Calculated properties

* Ag3BiO4 (space group P-43m): AM05 density of states within about 0.2 eV of the Fermi level 0.869 states/eV per atom, elastic constant C11 80.14 GPa, elastic constant C12 76.12 GPa, elastic constant C44 -5.82 GPa